DFT results

| crystal | symmetry | system | method | result |
|---|---|---|---|---|
| Mg5HgSe4Te2 | P3m1, No. 156 | - | HSE06 | enthalpy of formation -1.10 eV atom⁻¹ |
| Si13C | Imm2, No. 44 | - | HSE06 | calculated electronic band gap 0.45 eV |
| MnCo2Ni | I-4m2 | on the lattice of WCo2Ni | PBEsol | magnetization M 1.54 μ_B/atom |
| W13Ta3 | Amm2, No. 38 | P = 7.5 GPa | PET-OMAD-S (machine-learned potential) | volume per atom 15.6 Å3/atom |